First-principles data

At the binary-encounter-Bethe (BEB) theory on Hartree-Fock orbitals with an ωB97M-V threshold level, gaseous Nb(NtBu)F2 (name: (tert-butylimido)difluoroniobium) (remark: not checked against measurements; Hartree-Fock's electronic state may differ from DFT's) shows a maximum total ionisation cross section by electron impact of 17.7 Å² and an energy of the electron-impact ionisation cross-section maximum of 86 eV.